Y8Te3 in R-3m, at 2 GPa by AM05 => density of states within about 0.4 eV of the Fermi level 1.136 states/eV per atom
TiWS2Se2 in P-3m1, +1% biaxial strain in the (0001) plane by HSE06+D3(BJ) => density of states within about 0.4 eV of the Fermi level 0.158 states/eV per atom, energy relative to the unstrained cell 2.921 meV/atom, mean in-plane stress, positive in tension 2.492 GPa
Sc6As4TeS in C2/m, -1% uniaxial strain along [001] by PBEsol => density of states within about 0.4 eV of the Fermi level 0.341 states/eV per atom, energy relative to the unstrained cell 0.852 meV/atom, uniaxial stress, positive in tension -1.319 GPa
GaHgIr2 in Fm-3m, #225 by r2SCAN (remark: doubtful) => density of states within about 0.4 eV of the Fermi level 0.371 states/eV per atom
Co2CuIr2Ru2 in Pm, #6 by r2SCAN => density of states within about 0.4 eV of the Fermi level 0.952 states/eV per atom, spin polarisation near the Fermi level -16.38 %, largest spin moment on one atom 2.069 μB
PdPt3Se8 in R-3, +2.4% biaxial strain in the (0001) plane, other dimensions held by GFN1-xTB (tight binding) => density of states within about 0.4 eV of the Fermi level 0.502 states/eV per atom, energy relative to the unstrained cell 15.88 meV/atom, mean in-plane stress, positive in tension 4.932 GPa
Ag2CuGeSe2Te2 in P1, #1 by PBEsol => density of states within about 0.4 eV of the Fermi level 0.347 states/eV per atom
NiPdIn2 in Pmm2 by HSE06 => density of states within about 0.4 eV of the Fermi level 0.288 states/eV per atom